[PBE] monoclinic ordered Ge1.5Sn1.5N4 (Pm), +1% [001] uniaxial strain (remark: doubtful): hole mass (harmonic mean over directions) = 2.030 m_e
[SCAN] rhombohedral B5P3As2 (R3m): hole mass (harmonic mean over directions) = 0.277 m_e
[PBE] ZnCr2S4 (Fd-3m), on the lattice of CdCr2S4: hole mass (harmonic mean over directions) = 2.749 m_e, largest spin moment on one atom = 2.773 μB
[r²SCAN] anhydrite (CaSO4) (Cmcm), -1.6% (001) biaxial strain: hole mass (harmonic mean over directions) = 3.266 m_e, energy relative to the unstrained cell = 4.546 meV/atom, mean in-plane stress, positive in tension = -3.202 GPa
[PBE] rhombohedral LuAl3O6 (R3) (remark: doubtful): hole mass (harmonic mean over directions) = 2.286 m_e
[PBE+D3(BJ)] monoclinic NbS2Cl2 (C2/m) (remark: doubtful): hole mass (harmonic mean over directions) = 2.190 m_e
[PBEsol] monoclinic PbGeSiN4 (Pm) (remark: doubtful): hole mass (harmonic mean over directions) = 1.590 m_e
[r²SCAN] antifluorite Li2Se (Fm-3m): hole mass (harmonic mean over directions) = 0.616 m_e
[rev-vdW-DF2] orthorhombic ScB2N3 (Amm2): hole mass (harmonic mean over directions) = 0.894 m_e
[r²SCAN] monoclinic ordered Sn0.25Si0.75O2 (C2/m): hole mass (harmonic mean over directions) = 1.331 m_e
[PBE] monoclinic SnSi2O6 (C2), -1.5% (001) biaxial strain: hole mass (harmonic mean over directions) = 3.089 m_e
[GLLB-SC] PI3 (P63) (remark: doubtful): hole mass (harmonic mean over directions) = 1.831 m_e